- an O vacancy with added N near the interface of Al2O3 on Ga-terminated GaAs(001), 0.1 Å into the amorphous Al2O3 from interface 1, the upper cation-terminated (001) face of GaAs against Al2O3: HSE06 (remark: one site in one model; not checked against measurements) binding energy (positive if bound) relative to a free N atom (charge -1 before and after) 7.07 eV
- amorphous InGaZnO_x (In/Ga/Zn molar ratio 1/3/6), O atom (bonded to 1 In, 1 Ga and 1 Zn; 3.16 Å from the defect) at an O vacancy (charge 0; the missing O was bonded to 4 Zn; nearest metals Zn at 1.6 Å, Zn at 1.8 Å, Zn at 1.9 Å, Zn at 2.6 Å and Ga at 3.5 Å): r2SCAN (remark: such values missed their lab check; a learned potential made the glass) quadrupole coupling C_Q of ¹⁷O 5.57 MHz, field-gradient asymmetry η 0.39
- the third transition state in the aqueous cleavage of the Ge-Ge bond of Ge(OGeH3)2(GeH3)-GeH3 (a cluster model of germanium under its native oxide) by OH⁻, 3 further explicit waters, etchant at 1 mol/L, associative path; at this point: H transfer: ωB97M-V/SMD//B3LYP-D4 intrinsic atomic orbital charge on the central Ge 1.30 e, intrinsic atomic orbital charge on the leaving Ge -0.07 e
- Mo [Im-3m], randomly placed Ag atoms on Mo sites, 3.0 per 100 lattice sites: LDA on PBEsol geometries density of states at the Fermi level 0.59 states/(eV atom)
- β-gallium oxide [C2/m], H<sub>i</sub>-O<sub>i</sub> complex, total magnetic moment 1 μB for q = 0 and 0 μB for q = -1, metastable configuration at q = -1: HSE06 (remark: one charge is never the lowest (negative U); such values missed their lab check) relaxation energy (charge 0, from the geometry of charge -1) 1.71 eV, Huang Rhys factor (charge 0, from the geometry of charge -1) 50, effective phonon energy (charge 0, along the 0/-1 configuration coordinate) 30 meV, relaxation energy (charge -1, from the geometry of charge 0) 2.14 eV, Huang Rhys factor (charge -1, from the geometry of charge 0) 54, effective phonon energy (charge -1, along the 0/-1 configuration coordinate) 37 meV
- clean a-InGaZnO<sub>4</sub> slab, Hf atom (in C4H12HfN2; bonded to 2 N, and to 3 O of the surface) of the adsorbed product of the step Hf(NMe2)3* → Hf(NMe2)2* + NMe2* (earlier: Hf(NMe2)4 dissociates at its bond to NMe2), 0.86 nm⁻² coverage: HSE06 ΔSCF on r2SCAN+rVV10 geometries (remark: not checked against measurements; one small patch, and a learned potential made the glass; the product may have lower forms; less sure for a transition metal in a compound) core-level Hf 4f7/2 binding-energy shift (relative to Hf bonded to 4 N in gaseous Hf(NMe2)4) 1.04 eV
- bare (0001) surface of α-Al<sub>2</sub>O<sub>3</sub>, Cl atom (bonded to Al of the surface) of the adsorbed product of the step SiCl3* → SiCl2* + Cl* (earlier: Si2Cl6 dissociates at its bond to SiCl3; SiCl3 = trichlorosilyl), 0.73 nm⁻² coverage: PBEsol ΔSCF on r2SCAN+rVV10 geometries (remark: not checked against measurements; the product may have lower forms) core-level Cl 2p3/2 binding-energy shift (relative to Cl bonded to Si in gaseous Si2Cl6) -2.72 eV
- polar orthorhombic (Pca21) HfO<sub>2</sub> with Al on 12.5% of the cation sites and Mo on 6.25% of the cation sites, zero external stress, random alloy modelled by one Hf<sub>26</sub>Al<sub>4</sub>Mo<sub>2</sub>O<sub>64</sub> SQS: r2SCAN+rVV10 mean Born effective charge of Al 3.44 e, mean Born effective charge of Hf 5.21 e, mean Born effective charge of Mo 6.22 e, mean Born effective charge of O -2.52 e
- first transition state in the aqueous oxidation of the Si-C bond of Si(OSiH3)(OH)2-CH3 (a cluster model of a low-k organosilicate) by H2O2 with F⁻, 3 further explicit waters, etchant at 1 mol/L, its parts already together, multistep oxidation; at this point: Si-O forms and H transfer: B3LYP-D4/C-PCM Si-C distance (bond to the leaving group) 1.865 Å, magnitude of the imaginary frequency 58 cm-1, Si-O distance (forming bond) 2.060 Å, angle between the forming bond and the bond to the leaving group 84 degrees
- Ta [P42/mnm]: r2SCAN lattice constant a 10.221 Å, lattice constant c 5.308 Å [observed: a = 10.194, c = 5.313 Å (β)]
- Si (silicon), Bi<sub>Si</sub>-Se<sub>Si</sub> complex, charge 0, spin 1/2, about C3v symmetry, nucleus: Si with 4 Si at 2.34 to 2.36 Å, 5.79 Å from the atom with the most spin, mean of 3 alike: HSE06 (remark: probably depends on the cell's size) net spin on the atom (in its Voronoi cell) 0.005 electrons, net s spin on the atom (in its PAW sphere) 0.002 electrons, net p spin on the atom (in its PAW sphere) 0.001 electrons
- H interstitial near the amorphous HfO<sub>2</sub>/amorphous In<sub>2</sub>O<sub>3</sub> interface, within amorphous In<sub>2</sub>O<sub>3</sub>, 0.9 Å off interface 1, attached to 1 O in charge state q = +1, to 2 In in charge state q = -1: HSE06 (remark: one site in one model; one charge is only metastable; its depth differs with its charge; this method missed its lab check) transition level above valence band of amorphous In2O3 (+1/-1) 3.70 eV, transition level below conduction band of amorphous In2O3 (+1/-1) -1.67 eV, transition level above valence band of amorphous HfO2 (+1/-1) 3.98 eV, transition level below conduction band of amorphous HfO2 (+1/-1) 1.57 eV
- aminated m-HfO<sub>2</sub>(001) (3.8 μ-NH<sub>2</sub> nm⁻², 3.8 μ-OH nm⁻²), N atom (bonded to 2 C, and to Hf of the surface) of intact adsorbed pyridine, 0.95 nm⁻² coverage: r2SCAN ΔSCF on r2SCAN+rVV10 geometries (remark: not checked against measurements; the surface is metastable, as it has a lower form) core-level N 1s binding-energy shift (relative to N bonded to 2 C in gaseous pyridine) -0.14 eV, initial-state part of the N 1s shift (relative to N bonded to 2 C in gaseous pyridine) 1.28 eV, final-state (screening) part of the N 1s shift (relative to N bonded to 2 C in gaseous pyridine) -1.42 eV
- 1T-hafnium disulfide, B<sub>S</sub>: r2SCAN+rVV10 with HSE06 band edges zero phonon line (hole capture at charge +1) 1.01 eV, relaxation energy (hole capture at charge +1) 0.35 eV, mean phonon energy (hole capture at charge +1) 40 meV, lower bound on the Huang Rhys factor (hole capture at charge +1) 8.7, classical barrier to nonradiative capture (hole capture at charge +1) 0.32 eV, emission width at 300 K (hole capture at charge +1) 0.34 eV
- GaN [P63mc], recoiling N atom, wurtzite structure, bonded to 4 Ga, 192-atom cell at 0 K, kicked along [-0.79 -0.21 1 -0.34], 40° from pointing at a bonded neighbour, on a line that passes 1.2 Å from the Ga atom 1.5 Å ahead: r2SCAN molecular dynamics (remark: not checked against measurements; a lower window of damage may have been missed) threshold displacement energy (for any lasting damage) 41.0 eV, threshold displacement energy (for a Frenkel pair, not necessarily of the struck atom) 41.0 eV
- NiSi (nickel monosilicide) [Pnma], unsupported 1.28-nm-thick nanosheet with (100) faces, made, 20 atomic layers thick, terminated on each side by Si 0.87 Å above the next Ni plane before relaxation, ordered top-side N adsorption at 5.4×10¹⁴ atoms/cm², [001] transport at 300 K: r2SCAN (remark: not checked against measurements; partly reconstructed from the ideal cut; magnetic here, unlike the bulk, perhaps spuriously; functionals differ widely on its moments) ballistic conductance per width 5.00 G₀/nm, ballistic conductance per cross-sectional area 0.303 ×10¹⁵ S/m², ratio to the bulk's ballistic conductance per area 0.603, ratio to the bulk's conductivity (at the same constant relaxation time) 0.268, share of the ballistic conductance in the majority spin channel 50 %, ratio to the clean film's ballistic conductance (along the same crystal direction) 0.793